Computed values

crystal	space group	case	theory	remark	result
Si$_{52}$N$_{56}$H$_{16}$ model of Si-rich a-SiN:H with 13% hydrogen content	-	reaction Si-H + H2 → Si-H + H2 of one molecule with one Si-H bond, at one 1.48 Å bond picked for a low product, with the attacked Si bonded to 2 H and 2 N, and the leaving H to 1 Si, before the molecule comes	r2SCAN+rVV10	the glass is a bond-switching model	Bader atomic charge Q of the attacked silicon centre 2.90 e; Bader charge on the leaving H atom -0.68 e
α-quartz SiO$_2$(10$\bar{1}$0) with 7.6 vicinal silanols per 100 Å²	-	etch step (*O)2SiF2 + HF(g) + NH3(g) → (*O)SiF3 + *OH + NH3(g) (HF breaking the Si-O back bond, with NH3 as the proton's relay; once the site has reacted with 1 HF), periodic slab with a lateral area of 1.31 nm²	HSE06-D3(BJ)//r2SCAN+rVV10	r2SCAN+rVV10 missed its lab check on barriers; a better way to the gas may need less; a lower path may exist; a proton is already shared or passed in the adsorbed state	overall barrier height (greatest energy of any state above any preceding one, desorption steps included) 1.65 eV
GaN(10-10), with one NH2 on each top Ga and one H on each top N	-	band of the wag of NH2 bonded to Ga (mixed with the rock of NH2 bonded to Ga; the higher in wavenumber of 2 such; one mode per cell) at the reacting site after the step N-H* + HfCl4 → N-HfCl3* + HCl, 1.0 nm² cell	r2SCAN+rVV10	not checked against measurements; the product may have lower forms	IR intensity per cell with the field normal to the surface 1.4 km/mol
Si-Si bond-breaking attack of NH$_2$O⁻(aq) on the SiH$_2$(OH)-SiH$_3$ cluster model of silicon	-	3 extra explicit H2O, [etchant] = 1 M, associative pathway	r2SCAN-D4/SMD//B3LYP-D4	this method missed its lab check	largest free energy barrier at 25 °C measured from the reactants or any preceding minimum 40.9 kJ/mol; log10 of the reaction rate per bond in 1/s from the Eyring equation at 25 °C with 1 M etchant 5.6
H adatom on Mo(321) precovered with 6.3 Br atoms per nm²	-	simulation cell of 1.11 nm² in the surface plane	rev-vdW-DF2	-	nearest-neighbour H_ads–Mo_surf distance 1.94 Å
short-circuited Pt(111)/Hf$_{0.5}$Zr$_{0.5}$O$_2$(111)/Pt(111) capacitor with the film in the ferroelectric Pca2_1 phase	-	6 cation planes thick, ordered alloy, fcc Pt strained to fit the film, abrupt single-domain model, polarization counted from cubic fluorite, with 1/2 O added for each outermost cation at its top interface	LDA on r2SCAN+rVV10 geometries	not checked against measurements; an electrode reconstructed; such voltages were far off in lab checks, mostly with the wrong sign	built-in bias from the top-minus-bottom electron barrier difference at zero electric displacement 0.73 V
gas-phase dissociative ionization of the Pt(CO)$_2$–tetrahydrofuran complex to Pt(CO)$_2$⁺, free neutral THF and 2 electrons	-	thf: tetrahydrofuran	B2GP-PLYP-D3(BJ)//ωB97X-D3(BJ)	not checked against measurements	thermodynamic energy threshold E$_{thr}$ at 0 K 9.56 eV
amorphous Ga-Zn-O with Ga:Zn = 2:1	-	Ga atom (bonded to 4 O; to 5 O without the defect; 2.14 Å from the defect) at an O vacancy (charge +2; the missing O was bonded to 2 Ga and 2 Zn; nearest metals Ga at 2.1 Å, Ga at 2.3 Å, Zn at 2.4 Å, Zn at 2.7 Å and Ga at 3.6 Å)	LAK on r2SCAN geometries	such values missed their lab check; a learned potential made the glass	⁷¹Ga quadrupolar coupling constant C_Q -13.8 MHz
α-Ga$_2$O$_3$:F (R-3c) with F_O on 4.17% of O sites, 2.6×10²¹ cm⁻³	-	periodic charge-neutral doping, pristine r2SCAN lattice constants, SOC not included	r2SCAN meta-GGA	the same calculation in HSE06 missed its lab check	computed dopant-induced band-gap change ΔE$_g$ between host-derived band edges -0.122 eV
clean ($\bar{1}$11)-oriented monoclinic HfO$_2$ surface	-	surface Hf atom (bonded to 6 O, and to N of the adsorbate; 1.0 Å below the adsorbate-free surface's top heavy atom; one of 2 alike) beside intact adsorbed SiH(NMe2)3, at a coverage of 0.76/nm²	HSE06 ΔSCF on r2SCAN+rVV10 geometries	its lab check passed, but had no case like this; its calibration, in a metal, may not carry over; less sure for a transition metal in a compound	Hf 4f7/2 binding energy (referenced to the vacuum level of the adsorbate-free surface, calibrated to one measured line) 21.60 eV
gaseous Mo(CO)5(py)	-	name: pentacarbonyl(pyridine)molybdenum	binary-encounter-Bethe (BEB) theory on G0W0 levels//ωB97X-D3(BJ)	not checked against measurements	maximum of the total ionization cross section σ$_{ion}$(E) for electron collisions 35.0 Å²; peak position of the electron-impact ionization cross section 81 eV
reaction [RuBr(H$_2$O)$_5$]²⁺(aq) + Br⁻(aq) ⇌ [RuBr$_2$(H$_2$O)$_4$]⁺(aq) + H$_2$O	-	-	LC-ωPBE-D3(BJ)/SMD//B3LYP-D4 with no outer waters	the same calculation in ωB97M-V/SMD missed its lab check; the method's mean absolute error on like measurements is 10.4 log units	log₁₀ K$_{bind}$ (25 °C) 10.9
wurtzite BeO	P6$_3$mc, hexagonal	Zn diffusing interstitially, path: the lowest for long-range travel within one plane, charge 0	r2SCAN meta-GGA	a rival form or path lies close; it may have changed its form; not checked against measurements	activation energy for migration under -2% biaxial strain in the (001) plane 1.320 eV
a-In-Ga-O (In:Ga = 3:1) containing an O_i defect	-	site mean	DD-PBE0	a learned potential made the glass; not checked against measurements; it may sooner change its charge at most sites; a lower hop is often missed	lowest single-hop barrier (charge 0, the O-O bond passes to another pair of O) 1.48 eV
amorphous Ga-Zn-O with Ga:Zn = 5:1	-	Ga atom (bonded to 3 O; to 4 O without the defect; 1.77 Å from the defect) at an O vacancy (charge 0; the missing O was bonded to 3 Ga; nearest metals Ga at 1.5 Å, Ga at 1.8 Å, Ga at 2.4 Å, Zn at 3.2 Å and Ga at 3.5 Å)	HSE06 on r2SCAN geometries	such values missed their lab check; a learned potential made the glass	⁷¹Ga quadrupolar coupling constant C_Q 16.7 MHz
ordered In$_{0.5}$Al$_{0.5}$P	P$\bar{4}$m2, tetragonal	As substitutional on Al ($\mathrm{As_{Al}}$), μ$_i$ = μ$_i$(pure element) for every species	HSE06 hybrid DFT	not checked against measurements	formation energy (E$_F$ = E$_g$/2) 3.21 eV; energetically most favorable charge state, Fermi level halfway between VBM and CBM 0.00 e; E$_f$(q = +2, E$_F$ = E$_{VBM}$) 1.43 eV; E$_f$(q = +1, E$_F$ = E$_{VBM}$) 2.15 eV; E$_f$(q = 0, E$_F$ = E$_{VBM}$) 3.21 eV; E$_f$(q = -1, E$_F$ = E$_{VBM}$) 5.29 eV
H-terminated Si(100)-(2×1) with one H per dimer atom	-	reaction Si-H* + AlMeCl2 → Si-AlCl2* + CH4 (ligand exchange on a hydrogen-ended surface), periodic cell with a 1.18 nm² cross section	r2SCAN+rVV10	not checked against measurements	E$_a$ (from the adsorbed state) 1.29 eV; transition state energy E$_{TS}$ referenced to the non-interacting reactants 0.62 eV; reverse barrier from the adsorbed products 1.41 eV; overall kinetic barrier (largest E$_{later}$ − E$_{earlier}$ over all pairs of states, counting desorption) 1.29 eV
interfacial diffusion of Cl at the Rh(111)/TaN(0001) coincidence interface with N-terminated WC-type TaN	-	coincidence-site match of 16:13 surface cells, θ = 13.9°, TaN strain 1.5%, 1.5%	DFT (PBEsol)	the same calculation in r2SCAN missed its lab check; an idealized interface	energy of the segregated solute minus that at its most stable site in bulk Rh -1.56 eV
CuBe	Pm-3m	in tension along [110], other stresses relaxed	r2SCAN meta-GGA	-	transverse strain along [001] at 1% tensile strain -0.7 %; transverse strain along [001] at 2.5% tensile strain -1.8 %; transverse strain along [001] at 5% tensile strain -3.1 %
Ga_Si near the Si$_3$N$_4$/Al$_{0.25}$Ga$_{0.75}$N polar-face interfaces	-	2.8 Å into the amorphous Si3N4 from interface 2, the N face, (000-1), of Al0.25Ga0.75N against Si3N4, at a site bonded to 4 N	TASK	one site in one model; shallow levels aren't counted	stable charge state at the VBM of Al$_{0.25}$Ga$_{0.75}$N 1 e; most stable defect charge when the Fermi energy is at the bottom of the Al$_{0.25}$Ga$_{0.75}$N conduction band -1 e
glassy La$_2$Si$_2$O$_7$	-	reaction Si-O + NH3 → Si-NH2 + H-O of one molecule with one Si-O bond, one representative 1.61 Å bond, the attacked silicon having 4 O neighbours and the leaving O having 1 Si and 2 La neighbours at 95° and 139° from the bond, pre-reaction complex	r2SCAN+rVV10	a learned potential made the glass; other bonds change too	Bader atomic charge Q of the attacked silicon centre 3.20 e; Bader charge on the leaving O atom -1.55 e; AIM charge on the nitrogen atom from the reactant molecule -1.29 e; AIM charge on the hydrogen atom being transferred 0.41 e
zinc-blende InP	-	Pt substitutional on In ($\mathrm{Pt_{In}}$), ground-state configuration in each charge state	r2SCAN meta-GGA	the spin is unsure	lowest principal elastic dipole moment at charge +1 and E$_F$ = E$_v$ (positive sign: defect expands the lattice) -8.5 eV; middle principal elastic dipole moment at charge +1, Fermi level at VBM (sign convention: positive expands the crystal) -4.1 eV; largest principal value of the elastic dipole tensor in charge state +1 with the Fermi level at the VBM (positive for lattice expansion) -4.1 eV
the reactant complex of the gas-phase ligand exchange SiH(N(CH3)2)3 + AlCl3 → SiCl(N(CH3)2)3 + AlHCl2	-	singlet	PW6B95-D3(BJ)//ωB97X-D3(BJ)	not checked against measurements	ΔH(298 K) relative to separated reactants -151.3 kJ/mol
reactant complex of the gas-phase protolysis Pt(CH3O)(CH3)2Cp + CH3OH → Pt(CH3O)2(CH3)Cp + CH4	-	2S+1 = 1	ωB97X-D3(BJ)	-	platinum–carbon distance for the bond that the reaction cleaves 2.05 Å; Pt-C Mayer bond order (bond broken by the reaction) 0.94; hydrogen–oxygen distance for the bond that the reaction cleaves 0.99 Å; H-O Mayer bond order (bond broken by the reaction) 0.90; Pt–O distance (bond formed in the reaction) 3.48 Å; platinum-oxygen bond order from Mayer analysis for the bond that the reaction forms 0.06